DFT results

We ran ωB97M-V//ωB97X-D3(BJ) on gaseous GeCl(OH)2 (name: chlorodihydroxogermanium) and found that its E(cation//cation) − E(cation//neutral) is -1.29 eV and its negative-ion energy change on relaxing from the neutral's geometry is -1.05 eV.
We ran r2SCAN+rVV10//rev-vdW-DF2 on the reaction CH2CHCCH2* → CH2CCHCH* + H* on Rh(111) (remark: not checked against measurements; the slab's lower magnetic state isn't used) and found that its reaction energy for separately adsorbed reactants and products is -0.22 eV.
We ran DFT (PBEsol) on the zirconium self-interstitial in zirconium trialuminide in No. 221 (remark: the same calculation in r2SCAN missed its lab check on diffusion in compounds) and found that its activation energy for migration is 1.88 eV and its diffusion activation energy Q, E_f + Em, stoichiometric composition at 300 °C is 5.42 eV.
We ran DFT (r2SCAN) on Si3Ge (space group P-4m2) in which Sb replaces 2.08% of the Si atoms (7.5×10²⁰ cm⁻³) (ordered alloy, periodic array of neutral dopants, site beside 2 Si and 2 Ge, at the undoped r2SCAN lattice, a competing form, moved to the site beside 4 Si, site symmetry -42m) (remark: not checked against measurements) and found that its energy relative to the preferred form with site symmetry mm2 is 0.09 eV, its average first-shell distance around antimony is 2.567 Å and its deviation of the antimony position from the ideal site is 0.00 Å.
We ran r2SCAN+rVV10 on the band of the umbrella of CH3 bonded to N (4 modes per cell) at the reacting site after the step Hf(NEtMe)4 → Hf(NEtMe)3* + NEtMe* on clean (0001) surface of the β polymorph of Si3N4 (cell area 1.5 nm²) (remark: such values missed their lab check in r2SCAN+rVV10; the product may have lower forms) and found that its lowest harmonic frequency in the band is 1419 cm⁻¹ and its harmonic vibrational frequency of the band's highest mode is 1451 cm⁻¹.
We ran optB88-vdW//rev-vdW-DF2 on the reaction Ti(N(CH3)2)2Cl2(g) + 3 SiH2I2(g) → TiSi2(s) + 2 CH3NCH2(g) + SiCl2(g) + 4 H2(g) + 6 I(g) (remark: this method missed its lab check, putting depositions too far uphill) and found that its ΔEel for the reaction is 14.98 eV, its Gibbs free energy of reaction at 200 °C and 1 bar partial pressure of each gas is 9.73 eV, its Gibbs free energy of reaction at 300 °C and 1 bar partial pressure of each gas is 8.73 eV and its Gibbs free energy of reaction at 400 °C and 1 bar partial pressure of each gas is 7.73 eV.
When pivalic acid adsorbed on model SiOCH: methylated a-SiO2, 2.8 Si-CH3 nm⁻², 1.4 OH nm⁻² (lateral cell area 1.45 nm², under 10 Pa of gas) is calculated with transition-state theory on optB88-vdW//r2SCAN+rVV10 (remark: not checked against measurements; one patch of a glass that a learned potential made; the slab may have a lower form), the base-10 logarithm of the equilibrium fractional coverage of the intact adsorbate at 250 °C, without reactions is -4.2.
We ran transition-state theory on rev-vdW-DF2//r2SCAN+rVV10 on the reaction Hf(NMe2)4 → Hf(NMe2)3* + NMe2* (Hf(NMe2)4 = tetrakis(dimethylamido)hafnium) at a full inhibitor layer of 1,3-dimethylimidazol-2-ylidene (bound by IMe → C5H7N2* + ½ H2; 3.4 per nm²) on clean W(110) (lateral cell area 1.48 nm², under 10 Pa of gas) (remark: not checked against measurements; with estimated vibrations) and found that its log10 k_fwd (k_fwd in s⁻¹, adsorbed reactant) at 250 °C is -18.4.
We ran r2SCAN+rVV10 on a surface Ru atom (bonded to H, 6 Al and 4 Ru; level with the adsorbate-free surface's top heavy atom) beside reacted HCl (split into Cl (on Al and Ru) and H (on Ru)) on pristine RuAl (110) facet (surface concentration Γ = 1.00 nm⁻²) (remark: other products may be lower) and found that its length of the Ru–H bond is 1.83 Å, its min. Ru-Al bond distance is 2.56 Å, its largest bonded Ru–Al distance is 2.61 Å, its min. Ru-Ru bond distance is 2.98 Å and its upper end of the Ru–Ru bond-length range is 3.01 Å.
When yttrium at the aluminum position in wurtzite aluminium nitride in No. 186 (direction-averaged value for charge-neutral defects) is calculated with PBEsol (partly with r2SCAN force constants) + T-matrix and Boltzmann transport (remark: the same calculation in r2SCAN missed its lab check), the defect concentration at which κ_latt(300 K) is 10% below its defect-free value is 2.5e+18 cm^-3 and the defect concentration at which κ_latt(300 K) is 50% below its defect-free value is 5.3e+19 cm^-3.
When a Zn atom (bonded to 4 O; 3.01 Å from the defect) at an O vacancy holding two H (charge 0; as two H on metals; the missing O was bonded to 3 In and 1 Zn; nearest metals Zn at 1.9 Å, In at 2.2 Å, In at 2.2 Å, In at 2.3 Å and Zn at 3.0 Å) in InGaZnO4 (amorphous) is calculated with DFT (r2SCAN) (remark: such values missed their lab check; a learned potential made the glass), the ⁶⁷Zn quadrupole coupling C_Q (eQV_zz/h) is -14.0 MHz and the quadrupolar asymmetry is 0.34.
When wurtzite AlN co-doped with Be (4.17% of cation sites) and Si (4.17% of cation sites) (stress-free, Al44Be2Si2N48 SQS supercell, one configuration) is calculated with r2SCAN+rVV10 (remark: not checked against measurements), the lattice parameter a is 3.087 Å and the unit-cell dimension along the c axis is 4.948 Å.
When interstitial H at the (5,3) triple Shockley stacking fault on the (0001) plane of carborundum in No. 186 (4H, Zhdanov symbol read toward the Si-face, q = +1, referenced to its lowest-energy site in bulk on the low-energy side of the polar stacking fault) is calculated with r2SCAN (VASP) (remark: not checked against measurements; a relaxation didn't converge; uncertain by about 0.01 eV from the potential step across the fault), the defect site energy at a distance of 14.3 Å from the central plane of the fault in the anion-face direction (coordination: 1 C) is 0.005 eV, the site energy E_site for a position adjacent to 1 C and offset 14.5 Å from the middle of the fault toward the cation-polar face is 0.446 eV and the defect site energy at a distance of 14.7 Å from the central plane of the fault in the anion-face direction (coordination: 1 C) is 0.031 eV.
When rock salt-type Al0.75Sc0.25N:B (8.33% of cations) (stress-free, Al32Sc12B4N48 SQS supercell, one configuration) is calculated with HSE06 on r2SCAN+rVV10 geometries (remark: not checked against measurements), the valence band edge relative to the wurtzite VBM, with levels aligned at the anions is -0.06 eV and the conduction-band offset relative to the wurtzite phase, aligned at the anions is -0.32 eV.
When the Ga(OH)2⁺ + H dissociation pathway of isolated GaH(OH)2⁺ is calculated with ωB97M-V//ωB97X-D3(BJ) (remark: not checked against measurements), the D(0 K) is 0.60 eV.
When the sodium interstitial in TiAlN2 in No. 141 (atomically ordered alloy) is calculated with RPBE on r2SCAN geometries (remark: not checked against measurements; a lower, disordered structure isn't counted; it pushes an atom of Al off its site), the impurity formation energy of Na with μ_Na = E_bulk(Na) is 8.98 eV.